formula; space group; case; method; remark; ionization energy [eV]
GaInSe3; No. 11; freestanding sheet, 3-layer; LDA; doubtful; 5.7
CoAsTe; P213; (001) surface, 14.8 Å film; HSE06; -; 5.4
avogadrite (potassium fluoroborate); -; (100)-oriented surface, thickness t = 8.6 Å; rev-vdW-DF2; -; 8.5
CrInCs2I6; No. 225; (110)-oriented surface, thickness t = 12.5 Å; r2SCAN; not the ground state; 5.6
Al2InAs3; No. 31; (100)-oriented surface, thickness t = 8.2 Å; HSE06; -; 5.7
CdClI; -; freestanding sheet; LDA; -; 6.3
Mg2SrO3; No. 71; (010)-oriented surface, thickness t = 6.2 Å; PBEsol; -; 4.0
GaAl4N5; I4/m; (110) surface, 9.1 Å film; r2SCAN+D4; -; 5.0